1. trigonal Ni2CoSi6 (P-3m1): TPSS (remark: doubtful: it includes the strain energy of another functional's geometry) ΔEf -0.4 eV/atom
2. GaAl2P2As (Imm2): DFT-PBE ΔEf -0.5 eV/atom
3. orthorhombic HgCd3S2Se2 (Pmm2): MACE-MPA-0 (machine-learned potential) ΔEf -0.5 eV/atom
4. trigonal ReMoW2Se8 (P3m1): PBE+D3(BJ) ΔEf -0.5 eV/atom